Computed values

When CaTi2SnO6 (Pmc21) is calculated with DFT-r2SCAN, the bulk modulus is 121 GPa.

When YLiAsH (P4/nmm, No. 129) is calculated with r²SCAN+rVV10, the bulk modulus is 71 GPa.